Simulation summary

Calculations on tetragonal FePd5Sb (P4/mmm, no. 123) ([110] axis strained by -2.25%, remaining dimensions unchanged) with HSE06 yield a near-Fermi-level density of states (DOS, window half-width ≈ 0.4 eV) of 0.199 states/eV per atom and a maximum local spin moment of 3.924 μB. With HSE06, we obtain for rhombohedral La3PtPd8 (R-3m, no. 166) a near-Fermi-level density of states (DOS, window half-width ≈ 0.4 eV) of 0.351 states/eV per atom. Calculations on hexagonal LaFe2Ga (P63/mmc, no. 194) (in the ferromagnetic phase) with PBEsol yield a near-Fermi-level density of states (DOS, window half-width ≈ 0.4 eV) of 0.978 states/eV per atom, a spin polarisation near the Fermi level of -5.14 % and a maximum local spin moment of 1.196 μB. Calculations on ZrTi5S8 (Cmmm) (+1.5% uniaxial strain along [001]) with r²SCAN yield a near-Fermi-level density of states (DOS, window half-width ≈ 0.4 eV) of 0.724 states/eV per atom and a uniaxial stress (+ tensile, − compressive) of 2.281 GPa. With GFN1-xTB (tight binding), we obtain for monoclinic Ge6Si5C3 (Cm, no. 8) (at 8 GPa) a near-Fermi-level density of states (DOS, window half-width ≈ 0.4 eV) of 0.098 states/eV per atom. With HSE06, we obtain for rhombohedral Ag5PdAl9 (R3, no. 146) (under biaxial strain of +1.2% in the (10-10) plane) a near-Fermi-level density of states (DOS, window half-width ≈ 0.4 eV) of 0.237 states/eV per atom. With LDA, we obtain for NiPdAu2In (P3m1) a near-Fermi-level density of states (DOS, window half-width ≈ 0.4 eV) of 0.734 states/eV per atom. With r²SCAN, we obtain for cubic SrNi3O4 (Pm-3n, no. 223) (lattice fixed to that of CaNi3O4) a near-Fermi-level density of states (DOS, window half-width ≈ 0.4 eV) of 0.297 states/eV per atom, a spin polarisation near the Fermi level of 13.95 % and a maximum local spin moment of 0.514 μB. Calculations on orthorhombic Ti3Ni4Ge2Si2 (Immm, no. 71) (under biaxial strain of -1% in the (001) plane) with r²SCAN yield a near-Fermi-level density of states (DOS, window half-width ≈ 0.4 eV) of 0.512 states/eV per atom, an E_strain of 3.289 meV atom⁻¹ and an average in-plane stress (tensile positive) of -3.830 GPa. Calculations on rhombohedral magnesium manganite (R3m, no. 160) with PBEsol (remark: not the ground state) yield a near-Fermi-level density of states (DOS, window half-width ≈ 0.4 eV) of 0.398 states/eV per atom, a spin polarisation near the Fermi level of -71.06 % and a maximum local spin moment of 4.095 μB. Calculations on PtSiGe (P42/mmc) with LDA yield a near-Fermi-level density of states (DOS, window half-width ≈ 0.4 eV) of 0.357 states/eV per atom. With BLYP, we obtain for monoclinic Ag5BiO5 (C2/m, no. 12) a near-Fermi-level density of states (DOS, window half-width ≈ 0.4 eV) of 0.371 states/eV per atom.